Calculated properties

[r²SCAN+rVV10] Sc2ZnAl (space group Fm-3m), (211) surface: WF = 3.69 eV
[r²SCAN] Ta2GeSi3 (space group P4mm): bulk modulus B0 = 183 GPa
[r²SCAN+U] monoclinic Lu₃BiMo₂O₁₂ (1 1 0) surface (space group C2, #5): E_surf = 0.81 J/m2
[HSE] cubic magnesium cobaltite (space group Fd3̄m, #227): theoretical energy gap = 4.17 eV
[r²SCAN+U] monoclinic Mn₂Ti₃GeO₁₂ (space group C2/m, #12): atomic volume = 9.9 Å³/atom
[r²SCAN with the gap of HSE06, with independent particles] orthorhombic Ca₅Al₂Sb₆ (space group Pbam, #55), gap: HSE06, wavelength: 365, period: 100, width: 30, height: 100: film n at 365 nm = 3.95, thin-film extinction coefficient (k) at λ = 365 nm = 2.36
[r²SCAN+D4] monoclinic BiAsO₃ (0 0 1) surface (space group P2₁, #4): E_surf = 0.25 J/m2
[r²SCAN] tetragonal SmOs₄B₄ (space group P4₂/n, #86): minimum over directions of the r2SCAN phonon-limited resistivity ρ at 300 K = 219.55 uOhm cm
[r²SCAN] hexagonal Ba₂SrC₆F₅ (0001) surface (space group P6̄m2, #187): E_surf = 0.48 J/m2
[r²SCAN, from the Fermi surface] Ta2CN (space group P63/mmc): mean plasma frequency = 4.63 eV
[r²SCAN] Ga2Al3 (space group R-3m): theoretical density = 4.42 g/cm^3, decomposition energy ΔEd (compound minus competing phases) = 44 meV atom⁻¹, cohesive energy Ec = 3.25 eV/atom, DOS at the Fermi level = 0.37 per eV per atom
[r²SCAN] orthorhombic PdPtS₂ (space group Pmna, #53): theoretical energy gap = 0.24 eV